Relaxed structures from a DFT study of interstitial H in amorphous In-Ge oxide (In:Ge = 5:1)

They can include metastable forms and reference structures, such as a clean host or a free molecule. Learned potentials proposed many of the starting structures, and made any amorphous part.

A periodic cell (Ge10HIn50O95, charge +1), relaxed in HSE06:
156
Lattice="12.6185 0 0 0 12.6185 0 0 0 12.6185" pbc="T T T"
O 11.1 2.817 0.041
In 1.946 6.27 0.002
O 10.215 12.581 0.004
O 3.015 12.016 0.223
O 4.821 1.281 0.254
In 4.608 8.404 0.322
O 11.146 9.597 0.275
O 8.733 4.648 0.408
In 7.975 6.813 0.689
O 6.72 8.471 0.827
In 7.493 10.424 0.936
O 0.419 12.269 1.037
O 6.006 11.855 1.13
In 12.48 1.762 1.233
In 5.069 5.098 1.151
In 11.226 7.641 1.195
O 3.666 6.717 1.271
O 11.242 5.486 1.48
In 11.209 11.422 1.492
In 6.295 1.232 1.819
O 2.057 1.854 1.763
O 8.403 1.868 1.877
O 1.417 5.4 2.015
O 9.18 11.118 2.045
O 6.035 3.392 2.08
In 2.254 12.339 2.249
O 6.915 6.006 2.297
O 4.542 9.169 2.267
In 8.014 4.024 2.383
O 0.249 7.837 2.397
O 9.463 7.753 2.413
Ge 12.433 5.052 2.666
O 1.874 10.289 2.688
O 11.325 0.723 2.945
O 12.596 3.279 2.887
O 3.761 4.269 2.884
In 6.153 7.892 3.113
O 7.208 9.686 3.163
O 11.686 10.168 3.151
In 9.241 0.455 3.363
In 2.893 6.31 3.397
Ge 0.678 9.161 3.395
O 5.002 1.5 3.514
In 2.035 3.095 3.466
Ge 3.462 9.704 3.542
O 7.176 0.106 3.602
In 9.272 9.632 3.556
O 3.825 11.552 3.571
Ge 4.957 3.246 3.726
O 9.15 4.658 3.916
O 4.854 6.603 4.023
O 2.375 8.276 3.958
O 11.762 5.845 4.058
In 6.004 11.084 4.145
O 1.73 0.863 4.172
In 9.69 6.591 4.284
O 6.264 3.844 4.712
In 12.358 1.299 4.756
O 8.873 1.978 4.781
O 1.649 4.907 4.835
O 4.777 9.453 4.818
O 9.579 11.428 4.794
O 3.523 2.781 4.976
O 7.529 7.19 5.028
O 10.02 8.471 5.137
O 0.571 9.605 5.117
In 3.603 0.574 5.297
In 6.946 1.418 5.282
In 11.511 10.741 5.251
In 5.957 5.761 5.567
In 9.688 3.648 5.672
O 11.711 2.978 5.805
O 5.369 12.181 5.772
In 12.525 5.582 5.971
O 7.458 9.956 6.021
O 12.082 12.476 6.152
O 10.23 5.745 6.34
O 4.064 5.573 6.45
Ge 7.571 8.276 6.438
In 2.711 3.963 6.51
O 5.532 1.988 6.64
O 0.011 7.48 6.794
O 2.93 10.619 6.789
O 1.384 2.333 6.862
In 4.744 9.614 6.946
In 8.876 11.221 6.862
O 7.85 0.382 6.957
In 1.371 9.042 6.963
O 5.996 7.886 7.17
In 10.694 8.047 7.176
O 10.761 10.211 7.184
O 3.191 8.111 7.323
O 6.694 5.208 7.449
Ge 12.434 2.769 7.608
O 3.463 0.297 7.666
O 9.048 3.405 7.668
O 8.677 7.944 7.746
In 5.771 0.156 7.797
O 12.084 4.542 7.79
Ge 3.379 6.471 7.786
O 1.851 5.607 7.862
In 5.891 3.416 8.053
O 11.258 1.572 8.182
O 0.815 10.739 8.16
In 11.74 12.02 8.239
O 3.709 3.49 8.31
O 5.872 10.769 8.353
Ge 2.505 11.406 8.378
In 8.922 1.491 8.546
In 9.951 5.08 8.547
O 9.544 12.035 8.768
In 2.506 1.8 8.89
In 6.449 6.655 8.956
O 6.73 1.614 9.054
O 10.918 6.986 9.111
O 4.35 6.319 9.246
O 0.66 2.737 9.272
In 0.33 5.743 9.44
O 3.27 10.071 9.422
O 1.084 8.041 9.542
O 2.05 12.525 9.71
O 8.313 5.737 9.843
O 5.779 3.988 10.101
O 7.049 8.3 10.098
In 9.101 7.827 10.165
In 3.701 4.494 10.324
O 11.242 4.522 10.301
O 10.36 9.509 10.329
In 6.321 10.313 10.33
Ge 2.283 9.04 10.43
O 11.886 12.365 10.361
O 9.684 1.811 10.471
In 11.785 2.067 10.574
O 3.631 2.275 10.605
O 1.792 5.259 10.804
In 9.878 11.578 10.808
O 5.442 12.334 10.829
In 5.711 1.797 10.893
In 12.125 8.657 10.884
In 7.396 4.466 11.321
O 1.095 10.012 11.328
O 8.02 10.772 11.532
O 3.05 7.973 11.585
In 1.097 12.126 11.555
O 0.904 1.668 11.915
O 7.306 2.489 11.999
O 4.966 10.171 11.951
O 9.702 7.103 12.143
In 10.675 4.962 12.198
O 6.261 5.938 12.237
O 12.559 7.037 12.155
H 10.309 9.567 12.411
Ge 4.746 11.96 12.431
In 9.21 1.801 12.523
In 2.918 2.28 12.549
O 3.603 4.284 12.49

A periodic cell (Ge10HIn50O95, charge +1), relaxed in r2SCAN:
156
Lattice="12.6185 0 0 0 12.6185 0 0 0 12.6185" pbc="T T T"
In 1.883 6.25 0.01
O 11.108 2.902 0.129
O 11.097 9.691 0.057
O 2.982 12.096 0.181
O 4.829 1.265 0.266
In 4.563 8.355 0.324
O 8.728 4.648 0.355
In 7.883 6.765 0.608
O 6.658 8.429 0.857
In 7.521 10.372 0.982
O 0.412 12.263 1.026
In 5.047 5.053 1.129
In 11.149 7.821 1.161
O 6.004 11.819 1.161
In 12.424 1.748 1.277
O 3.615 6.676 1.273
In 11.217 11.328 1.4
O 11.157 5.612 1.559
O 1.974 1.912 1.735
In 6.345 1.241 1.788
O 8.458 1.889 1.851
O 1.38 5.376 2.049
O 6.058 3.374 2.088
O 9.2 11.171 2.066
O 0.321 7.928 2.218
In 2.233 12.368 2.235
O 6.904 5.981 2.273
O 4.476 9.147 2.251
In 8.051 4.034 2.362
O 9.524 7.86 2.539
Ge 12.363 5.125 2.708
O 1.842 10.341 2.782
O 3.792 4.302 2.86
O 11.398 0.726 2.998
O 12.527 3.342 2.97
In 6.16 7.89 3.116
O 7.237 9.694 3.138
O 11.62 10.154 3.161
In 9.295 0.486 3.311
In 2.021 3.21 3.404
In 2.885 6.34 3.406
Ge 0.626 9.164 3.369
O 5.04 1.51 3.546
O 3.864 11.57 3.525
O 7.218 0.121 3.559
Ge 3.454 9.718 3.556
In 9.303 9.699 3.623
Ge 4.981 3.277 3.737
O 9.287 4.66 3.817
O 4.845 6.614 4.038
In 5.997 11.12 4.033
O 1.818 0.878 4.119
O 11.826 6.071 4.083
O 2.344 8.302 4.056
In 9.701 6.62 4.326
O 8.858 1.996 4.729
O 6.294 3.865 4.732
O 4.836 9.437 4.748
In 12.479 1.368 4.759
O 9.625 11.498 4.829
O 3.51 2.843 4.944
O 1.622 4.97 4.858
O 7.575 7.135 4.932
O 0.402 9.493 5.105
In 3.692 0.622 5.22
In 6.949 1.427 5.256
In 11.577 10.912 5.278
O 9.686 8.536 5.435
In 9.659 3.652 5.629
In 5.984 5.817 5.599
O 5.441 12.162 5.744
O 11.673 2.955 5.82
In 12.453 5.652 6.031
O 7.409 9.96 6.041
O 12.453 12.499 6.171
O 10.201 5.667 6.286
Ge 7.885 8.27 6.321
In 2.657 3.983 6.5
O 4.094 5.531 6.476
O 5.481 1.951 6.611
In 1.547 8.927 6.733
O 3.088 10.556 6.691
O 1.357 2.308 6.814
O 12.585 7.546 6.902
In 4.983 9.584 6.864
In 8.816 11.254 6.852
O 7.918 0.452 6.969
O 6.199 7.817 7.051
O 10.757 10.528 7.279
O 6.742 5.143 7.448
O 3.342 8.103 7.356
Ge 12.378 2.724 7.579
O 9.056 3.406 7.649
In 10.826 8.394 7.606
O 3.546 0.21 7.736
In 5.772 0.137 7.794
O 12.074 4.514 7.812
Ge 3.418 6.444 7.811
O 8.76 7.965 7.846
O 1.841 5.657 7.856
In 5.852 3.39 8.029
O 0.916 10.49 8.028
O 11.213 1.434 8.129
O 3.662 3.464 8.303
Ge 2.555 11.294 8.275
In 12.121 12.055 8.289
O 5.99 10.753 8.371
In 9.951 5.096 8.492
In 8.962 1.548 8.585
In 2.48 1.743 8.823
In 6.487 6.654 8.883
O 6.739 1.586 9.048
O 10.966 6.872 9.145
O 8.985 11.948 9.146
O 0.623 2.667 9.216
O 4.389 6.266 9.266
H 8.055 11.943 9.412
O 1.685 12.471 9.422
In 0.32 5.839 9.458
O 3.324 10.102 9.455
O 1.054 8.026 9.618
O 8.321 5.716 9.836
O 10.442 9.356 9.926
O 5.747 3.893 10.104
In 9.058 7.792 10.197
O 6.98 8.232 10.156
In 3.679 4.45 10.33
O 11.782 12.049 10.345
O 9.718 2.096 10.449
O 11.311 4.533 10.367
Ge 2.304 9.026 10.417
In 6.245 10.219 10.374
O 3.579 2.15 10.57
In 11.793 2.386 10.666
O 1.762 5.203 10.814
In 5.688 1.762 10.881
O 5.478 12.284 10.852
In 12.125 8.74 11.006
In 9.974 11.192 11.026
In 7.408 4.396 11.275
O 1.185 10.024 11.37
O 3.055 7.909 11.547
In 1.009 12.124 11.503
O 8.014 10.572 11.57
O 0.834 1.637 11.864
O 7.284 2.424 12.023
O 4.874 10.152 11.98
O 12.475 6.965 12.143
In 10.71 5.093 12.238
O 6.212 5.872 12.179
O 9.652 7.138 12.168
In 9.233 1.813 12.482
In 2.885 2.2 12.521
O 3.595 4.201 12.478
Ge 4.739 11.946 12.457
O 10.237 12.613 12.601

A periodic cell (Ge10HIn50O95, charge +1), relaxed in HSE06:
156
Lattice="12.6185 0 0 0 12.6185 0 0 0 12.6185" pbc="T T T"
In 1.871 6.303 0.007
O 11.095 2.889 0.145
O 11.076 9.68 0.088
O 3.003 12.12 0.178
O 4.861 1.269 0.253
O 8.716 4.642 0.347
In 4.553 8.387 0.346
In 7.85 6.758 0.562
O 6.659 8.431 0.855
In 7.515 10.373 0.989
O 0.388 12.275 1.019
In 5.042 5.046 1.096
O 3.635 6.676 1.249
In 11.147 7.821 1.174
O 6.026 11.831 1.151
In 12.431 1.764 1.289
In 11.199 11.327 1.395
O 11.184 5.62 1.555
O 1.981 1.914 1.725
In 6.351 1.238 1.792
O 8.44 1.875 1.833
O 6.068 3.391 2.076
O 1.397 5.433 2.054
O 9.191 11.167 2.081
O 6.907 5.992 2.242
In 2.219 12.357 2.196
In 8.055 4.041 2.34
O 0.293 7.942 2.254
O 4.501 9.132 2.276
O 9.557 7.868 2.574
Ge 12.389 5.152 2.708
O 3.797 4.319 2.848
O 1.863 10.347 2.774
O 12.565 3.374 2.933
O 11.383 0.764 2.999
In 6.186 7.869 3.101
O 7.237 9.683 3.152
O 11.649 10.193 3.172
In 9.284 0.488 3.312
In 2.028 3.231 3.381
In 2.91 6.361 3.391
Ge 0.642 9.186 3.37
O 5.031 1.54 3.491
O 3.885 11.575 3.485
O 7.207 0.125 3.595
Ge 3.469 9.729 3.555
In 9.306 9.697 3.627
Ge 4.989 3.299 3.708
O 9.258 4.662 3.818
O 4.855 6.636 4.045
O 2.359 8.313 4.018
O 1.812 0.863 4.084
O 11.822 6.04 4.097
In 6.028 11.099 4.091
In 9.703 6.612 4.333
O 8.858 1.997 4.723
O 6.269 3.886 4.725
In 12.489 1.324 4.76
O 4.808 9.478 4.785
O 9.639 11.49 4.826
O 3.507 2.84 4.909
O 1.627 4.964 4.865
O 7.566 7.128 4.947
In 3.723 0.634 5.053
O 0.442 9.512 5.104
In 6.971 1.434 5.286
In 11.579 10.885 5.287
O 9.671 8.529 5.43
In 9.7 3.637 5.604
In 5.968 5.819 5.607
O 5.401 12.206 5.733
O 11.694 2.914 5.806
In 12.474 5.666 6.043
O 7.425 9.968 6.046
O 12.456 12.467 6.164
O 10.216 5.646 6.267
Ge 7.877 8.274 6.316
In 2.661 3.961 6.487
O 4.07 5.532 6.472
O 5.503 1.965 6.61
O 1.369 2.299 6.836
In 1.533 8.959 6.769
O 3.087 10.567 6.756
In 8.834 11.257 6.84
O 12.574 7.57 6.885
In 4.943 9.562 6.902
O 7.926 0.436 6.973
O 6.194 7.831 7.055
O 10.752 10.508 7.28
O 3.31 8.089 7.366
O 6.703 5.142 7.456
Ge 12.38 2.706 7.573
O 9.089 3.394 7.625
In 10.811 8.381 7.602
In 5.757 0.131 7.792
O 12.066 4.492 7.802
Ge 3.394 6.43 7.812
O 8.757 7.946 7.827
O 3.604 0.173 7.929
O 1.819 5.654 7.862
In 5.828 3.385 8.037
O 11.224 1.406 8.097
O 0.924 10.493 8.063
O 3.645 3.464 8.303
Ge 2.564 11.303 8.337
In 12.132 12.051 8.298
In 9.951 5.094 8.448
O 5.978 10.74 8.377
In 8.977 1.551 8.586
In 2.474 1.74 8.839
In 6.473 6.657 8.873
O 6.743 1.581 9.033
O 10.958 6.843 9.111
O 8.973 11.956 9.148
O 0.608 2.659 9.215
O 4.379 6.253 9.253
H 8.04 11.959 9.385
O 1.615 12.487 9.421
In 0.317 5.844 9.473
O 3.299 10.103 9.505
O 1.03 8.038 9.661
O 8.325 5.69 9.813
O 10.418 9.315 9.951
O 5.735 3.876 10.101
O 6.992 8.217 10.14
In 9.06 7.749 10.187
In 3.674 4.441 10.337
O 11.76 11.944 10.34
O 9.769 2.089 10.436
O 11.347 4.568 10.415
In 6.254 10.21 10.375
Ge 2.273 9.039 10.452
O 3.578 2.147 10.573
In 11.815 2.457 10.692
O 1.78 5.243 10.824
In 5.695 1.751 10.864
O 5.5 12.281 10.861
In 12.111 8.778 11.036
In 9.936 11.171 11.012
In 7.411 4.38 11.247
O 1.17 10.044 11.403
In 0.955 12.138 11.491
O 3.039 7.945 11.583
O 7.998 10.554 11.58
O 0.824 1.64 11.871
O 7.323 2.416 11.956
O 4.895 10.161 11.99
O 6.22 5.84 12.156
O 12.482 7.017 12.167
O 9.633 7.118 12.169
In 10.684 5.091 12.263
In 9.242 1.789 12.462
In 2.904 2.176 12.521
O 3.614 4.167 12.467
Ge 4.76 11.956 12.457
O 10.195 12.576 12.589

A periodic cell (Ge10HIn50O95, charge +1), relaxed in r2SCAN:
156
Lattice="12.6185 0 0 0 12.6185 0 0 0 12.6185" pbc="T T T"
O 11.104 2.85 0.048
O 10.259 12.595 0.048
O 11.258 9.546 0.249
O 3.014 12.048 0.247
O 4.835 1.279 0.253
In 4.606 8.328 0.29
O 8.726 4.665 0.39
In 7.978 6.812 0.681
O 6.73 8.478 0.779
O 0.428 12.251 1.041
In 7.483 10.391 1.08
O 6.028 11.845 1.114
In 12.438 1.718 1.245
In 5.046 5.098 1.164
In 11.227 7.708 1.202
O 3.604 6.704 1.29
In 11.249 11.261 1.392
O 11.17 5.519 1.526
In 6.317 1.224 1.817
O 2.025 1.871 1.764
O 8.425 1.869 1.884
O 1.378 5.287 2.025
O 9.212 11.119 2.05
O 6.03 3.373 2.051
O 4.556 9.156 2.224
O 6.908 6.001 2.287
In 2.227 12.342 2.277
In 8.005 4.023 2.364
O 0.309 7.765 2.405
O 9.482 7.759 2.471
Ge 12.367 5.046 2.692
O 1.865 10.261 2.654
O 3.774 4.265 2.857
O 11.374 0.698 2.98
O 12.52 3.258 2.96
In 6.132 7.874 3.145
O 7.247 9.655 3.169
O 11.645 10.071 3.179
In 9.291 0.436 3.329
In 2.023 3.151 3.426
In 2.848 6.304 3.396
Ge 0.703 9.112 3.403
O 5.038 1.482 3.534
Ge 3.477 9.701 3.504
O 7.213 0.072 3.565
In 9.341 9.631 3.58
O 3.834 11.538 3.562
Ge 4.962 3.239 3.725
O 9.186 4.601 3.884
O 4.819 6.557 4.003
O 2.392 8.281 3.995
O 11.74 5.898 4.082
O 1.735 0.844 4.168
In 6.055 11.061 4.175
In 9.64 6.549 4.29
In 12.38 1.445 4.737
O 6.3 3.836 4.684
O 8.907 1.927 4.793
O 1.642 4.92 4.828
O 4.824 9.404 4.755
O 9.621 11.425 4.792
O 7.493 7.129 4.93
O 3.519 2.79 4.951
O 0.601 9.65 5.111
In 6.947 1.406 5.248
In 11.62 10.908 5.199
In 3.595 0.565 5.288
O 9.655 8.426 5.328
In 5.955 5.762 5.566
In 9.636 3.631 5.688
O 11.704 3.089 5.835
O 5.387 12.19 5.752
In 12.49 5.541 5.987
O 7.421 9.979 6.006
O 12.123 12.613 6.163
O 10.181 5.707 6.348
Ge 7.757 8.273 6.305
O 4.075 5.553 6.447
In 2.712 3.959 6.505
O 5.539 2 6.624
O 1.364 2.342 6.818
O 0.006 7.487 6.75
O 3.002 10.598 6.767
In 8.904 11.201 6.844
O 7.848 0.359 6.941
In 1.402 9.038 6.94
In 4.823 9.556 6.878
O 6.112 7.862 7.061
O 10.852 10.245 7.106
In 10.734 8.107 7.248
O 3.228 8.1 7.29
O 6.742 5.199 7.428
O 3.472 0.305 7.619
Ge 12.447 2.803 7.632
O 8.971 3.377 7.689
In 5.778 0.162 7.775
Ge 3.391 6.462 7.78
O 8.691 7.963 7.788
O 12.086 4.576 7.852
O 1.849 5.624 7.862
In 5.935 3.416 8.048
O 0.87 10.759 8.132
O 11.245 1.628 8.214
In 11.792 12.051 8.21
O 3.727 3.478 8.301
O 5.845 10.767 8.309
Ge 2.574 11.379 8.363
In 8.924 1.454 8.534
In 9.934 5.053 8.533
O 9.601 12.014 8.722
In 2.536 1.779 8.884
In 6.487 6.714 8.876
O 6.742 1.592 9.06
O 10.932 6.944 9.112
O 4.384 6.332 9.232
O 0.707 2.721 9.266
O 3.317 10.001 9.417
In 0.309 5.87 9.456
O 0.992 8.079 9.557
O 2.186 12.483 9.737
O 8.291 5.76 9.819
O 5.777 3.968 10.106
In 9.126 7.796 10.12
O 7.034 8.344 10.122
O 10.287 9.572 10.23
O 11.16 4.414 10.296
In 3.696 4.499 10.301
In 6.096 10.252 10.274
O 11.995 12.377 10.326
Ge 2.267 9.006 10.424
O 9.7 1.55 10.5
In 11.794 2.138 10.583
O 3.64 2.268 10.613
O 1.763 5.22 10.767
In 10.015 11.711 10.79
O 5.48 12.303 10.843
In 5.72 1.799 10.895
In 12.05 8.787 11.05
In 7.375 4.505 11.321
H 8.489 9.899 11.355
O 1.154 10.024 11.355
O 3.039 7.895 11.546
O 8.004 10.72 11.536
In 1.158 12.135 11.563
O 0.897 1.675 11.914
O 7.326 2.504 11.991
O 4.878 10.154 11.969
O 12.499 6.915 12.097
O 9.687 7.098 12.113
In 10.714 5.045 12.189
O 6.202 5.981 12.232
Ge 4.739 11.959 12.445
In 9.226 1.83 12.537
O 3.564 4.306 12.485
In 2.903 2.284 12.552
In 1.915 6.195 12.613

A periodic cell (Ge10HIn50O95, charge +1), relaxed in HSE06:
156
Lattice="12.6185 0 0 0 12.6185 0 0 0 12.6185" pbc="T T T"
O 11.094 2.802 0.078
O 11.202 9.579 0.198
O 3.005 12.05 0.248
O 4.827 1.267 0.263
In 4.583 8.378 0.334
O 8.73 4.631 0.375
In 7.937 6.787 0.621
O 6.721 8.473 0.789
O 0.38 12.28 1.031
In 5.066 5.083 1.141
In 7.476 10.393 1.1
O 6.039 11.854 1.103
In 11.201 7.732 1.179
In 12.464 1.758 1.27
O 3.652 6.702 1.268
In 11.209 11.282 1.356
O 11.214 5.538 1.501
In 6.322 1.232 1.818
O 2.039 1.872 1.765
O 8.425 1.847 1.852
O 1.412 5.389 2.025
O 6.053 3.388 2.073
O 9.206 11.121 2.062
In 8.035 4.01 2.343
O 6.918 6.008 2.257
O 4.565 9.168 2.259
In 2.216 12.348 2.265
O 0.258 7.825 2.393
O 9.514 7.787 2.501
Ge 12.411 5.098 2.676
O 1.866 10.292 2.674
O 12.585 3.317 2.914
O 3.783 4.272 2.864
O 11.356 0.758 2.979
In 6.164 7.858 3.131
O 7.248 9.652 3.183
O 11.658 10.141 3.171
In 9.281 0.449 3.336
In 2.041 3.153 3.437
In 2.883 6.323 3.396
Ge 0.687 9.148 3.389
Ge 3.476 9.723 3.521
O 7.211 0.058 3.571
O 5.077 1.514 3.552
In 9.345 9.641 3.593
O 3.83 11.556 3.561
Ge 4.979 3.266 3.734
O 9.185 4.615 3.866
O 4.834 6.592 4.019
O 2.388 8.298 3.959
O 11.76 5.906 4.071
O 1.747 0.862 4.16
In 6.059 11.055 4.195
In 9.66 6.554 4.29
In 12.394 1.394 4.743
O 6.272 3.882 4.716
O 8.865 1.953 4.761
O 1.646 4.931 4.839
O 4.801 9.442 4.785
O 9.627 11.435 4.801
O 7.495 7.134 4.947
O 3.524 2.799 4.953
O 0.571 9.617 5.108
In 11.606 10.886 5.219
In 3.615 0.59 5.271
In 6.943 1.393 5.252
O 9.661 8.428 5.336
In 5.945 5.787 5.593
In 9.661 3.624 5.656
O 5.395 12.217 5.743
O 11.708 3.03 5.812
In 12.486 5.565 5.985
O 7.45 9.983 6.03
O 12.165 12.57 6.163
O 10.213 5.681 6.309
Ge 7.766 8.277 6.311
In 2.707 3.973 6.504
O 4.057 5.575 6.461
O 5.553 1.997 6.629
O 1.381 2.35 6.828
O -0.001 7.501 6.76
O 2.99 10.582 6.783
In 1.401 9.04 6.935
In 4.799 9.536 6.897
In 8.907 11.224 6.862
O 7.869 0.371 6.956
O 6.121 7.875 7.078
O 10.822 10.265 7.129
O 3.213 8.098 7.34
In 10.733 8.121 7.263
O 6.705 5.196 7.452
O 3.47 0.294 7.624
Ge 12.444 2.772 7.608
O 9.024 3.373 7.657
In 5.784 0.161 7.766
O 12.098 4.541 7.824
Ge 3.387 6.457 7.814
O 8.697 7.928 7.778
O 1.849 5.624 7.893
In 5.908 3.41 8.049
O 0.86 10.752 8.128
O 11.256 1.579 8.17
In 11.79 12.057 8.232
O 3.714 3.485 8.303
O 5.82 10.767 8.307
Ge 2.556 11.386 8.358
In 9.974 5.015 8.525
In 8.934 1.472 8.564
O 9.569 12.024 8.8
In 2.531 1.784 8.872
In 6.504 6.714 8.883
O 6.731 1.578 9.057
O 10.933 6.893 9.065
O 4.402 6.32 9.243
O 0.684 2.689 9.254
O 3.309 10.036 9.432
In 0.32 5.826 9.478
O 1.015 8.077 9.589
O 2.124 12.5 9.707
O 8.314 5.713 9.814
O 5.776 3.932 10.104
In 9.163 7.722 10.107
O 7.069 8.344 10.12
O 10.371 9.45 10.138
In 3.713 4.488 10.319
O 11.281 4.501 10.335
In 6.042 10.25 10.262
Ge 2.271 9.032 10.432
O 11.932 12.358 10.353
O 9.702 1.948 10.45
In 11.8 2.155 10.594
O 3.63 2.253 10.606
O 1.808 5.256 10.793
In 10.018 11.438 10.789
In 5.703 1.78 10.884
O 5.457 12.298 10.851
In 12.105 8.772 11.064
In 7.402 4.432 11.291
H 8.16 9.662 11.369
O 1.158 10.055 11.351
O 7.963 10.591 11.54
In 1.13 12.159 11.55
O 3.043 7.949 11.572
O 0.899 1.685 11.92
O 7.297 2.456 11.999
O 4.875 10.165 11.978
O 12.54 6.985 12.137
O 9.673 7.075 12.12
In 10.696 4.984 12.219
O 6.247 5.906 12.203
In 9.212 1.779 12.483
In 2.911 2.277 12.55
O 3.608 4.267 12.484
Ge 4.734 11.97 12.457
O 10.101 12.5 12.55
In 1.925 6.258 12.615

A periodic cell (Ge10HIn50O95, charge -1), relaxed in r2SCAN:
156
Lattice="12.6185 0 0 0 12.6185 0 0 0 12.6185" pbc="T T T"
O 11.03 2.809 0.062
In 4.752 8.203 0.231
O 11.243 9.588 0.152
O 2.953 11.971 0.226
H 7.581 0.386 0.322
O 4.797 1.194 0.263
O 8.659 4.784 0.451
In 8.036 6.9 0.811
O 6.795 8.55 0.853
In 7.521 10.531 0.891
O 0.395 12.262 1.022
In 11.203 7.741 1.138
In 12.412 1.734 1.231
In 5.052 5.092 1.195
O 3.61 6.677 1.304
In 11.213 11.275 1.365
O 5.766 11.641 1.356
O 11.171 5.53 1.525
In 6.417 1.185 1.689
O 2.019 1.851 1.743
O 8.561 2.059 1.961
O 6.034 3.348 2.001
O 1.386 5.325 2.014
O 9.192 11.167 2.048
O 4.498 9.093 2.179
In 2.178 12.316 2.24
O 6.869 6.032 2.349
In 7.996 4.071 2.425
O 9.441 7.776 2.435
O 0.161 7.741 2.487
O 1.831 10.188 2.539
Ge 12.384 5.053 2.676
O 12.535 3.262 2.911
O 3.767 4.224 2.872
O 11.371 0.703 2.962
O 11.639 10.13 3.134
In 6.115 7.976 3.184
O 7.187 9.768 3.182
In 9.302 0.5 3.334
O 4.921 1.381 3.316
In 2.009 3.081 3.443
In 2.872 6.269 3.399
Ge 0.633 9.141 3.369
Ge 3.413 9.628 3.45
O 7.22 0.205 3.548
Ge 4.953 3.104 3.623
In 9.229 9.672 3.584
O 3.685 11.497 3.571
In 5.857 11.242 3.858
O 9.054 4.726 4.024
O 4.837 6.591 4.028
O 2.335 8.238 3.967
O 11.752 5.772 4.13
O 1.681 0.831 4.165
In 9.734 6.632 4.327
O 6.294 3.714 4.603
O 4.81 9.458 4.69
In 12.32 1.353 4.76
O 1.691 4.873 4.819
O 9.553 11.462 4.816
O 8.996 1.944 4.877
O 3.544 2.683 4.936
O 7.541 7.216 5.032
O 0.651 9.773 5.05
O 10.053 8.521 5.161
In 11.501 10.783 5.223
In 3.509 0.477 5.315
In 7.013 1.449 5.276
In 6.016 5.676 5.462
In 9.705 3.693 5.722
O 5.38 12.198 5.676
O 11.746 3.038 5.844
In 12.59 5.578 6.037
O 7.448 9.931 6.09
O 12.072 12.518 6.165
O 4.129 5.506 6.424
O 10.255 5.771 6.395
In 2.77 3.903 6.476
Ge 7.572 8.247 6.494
O 5.582 2.026 6.631
O 0.022 7.561 6.688
O 2.995 10.691 6.74
In 4.824 9.654 6.814
O 1.407 2.308 6.869
In 1.393 9.111 6.884
In 8.866 11.21 6.896
O 7.836 0.392 6.992
O 3.198 8.121 7.042
O 5.979 7.88 7.191
In 10.726 8.08 7.24
O 10.805 10.245 7.175
O 6.782 5.219 7.34
Ge 12.462 2.766 7.643
Ge 3.339 6.512 7.633
O 3.496 0.332 7.656
O 9.003 3.408 7.706
O 1.804 5.631 7.719
In 5.766 0.189 7.754
O 8.704 7.949 7.795
O 12.097 4.533 7.856
In 5.952 3.452 8.05
O 0.872 10.776 8.142
O 11.241 1.593 8.21
In 11.738 12.021 8.241
O 3.736 3.492 8.308
O 5.843 10.809 8.325
Ge 2.573 11.389 8.386
In 8.928 1.482 8.579
In 9.957 5.074 8.588
O 9.537 12.024 8.806
In 2.553 1.8 8.929
In 6.352 6.561 8.96
O 6.677 1.664 9.104
O 10.984 6.93 9.101
O 4.188 6.463 9.164
O 0.687 2.675 9.296
O 3.312 9.963 9.341
In 0.305 5.838 9.465
O 1.068 8.024 9.53
O 8.342 5.801 9.849
O 2.199 12.491 9.764
O 5.822 4.473 9.92
O 6.956 8.246 10.091
O 10.413 9.468 10.057
In 9.055 7.871 10.18
O 11.234 4.466 10.341
In 3.709 4.572 10.275
In 6.255 10.252 10.298
O 11.918 12.329 10.344
Ge 2.325 8.963 10.408
O 9.633 1.861 10.495
In 11.742 2.112 10.611
O 3.752 2.329 10.604
O 1.768 5.2 10.765
In 9.935 11.404 10.85
O 5.458 12.232 10.918
In 5.755 1.673 10.983
In 12.109 8.732 10.988
O 1.191 9.994 11.305
In 7.335 4.663 11.355
O 3.084 7.863 11.548
O 8.018 10.656 11.461
In 1.099 12.108 11.55
O 0.905 1.674 11.9
O 4.887 10.062 11.923
O 7.235 2.707 11.95
O 12.569 6.97 12.131
O 9.708 7.11 12.123
In 10.635 4.968 12.228
O 6.124 6.142 12.297
In 9.085 1.704 12.522
In 2.924 2.279 12.536
O 3.599 4.303 12.467
Ge 4.685 11.823 12.503
In 1.938 6.21 12.61
O 10.299 12.572 12.569
